Calculated properties

CoIn₆ [P4/mmm, No. 123] was studied in r2SCAN, where its density of states within about 0.2 eV of the Fermi level equals 0.612 states/eV per atom.
Within revTPSS, HfNb₂WC₃ [R3m, No. 160] is found to have a density of states within about 0.2 eV of the Fermi level of 0.407 states/eV per atom.